Simulation summary

Compound & Space group & Method & Cell volume per atom [Å3/atom] \\
\hline
tetragonal ordered AlP$_{0.25}$As$_{0.25}$Sb$_{0.5}$ & I-42m & MS2 & 25.3 \\